rev-vdW-DF2 run on niobium molybdenum sulfide (NbMoS₄) [No. 187] finished: E_form = -1.0 eV/atom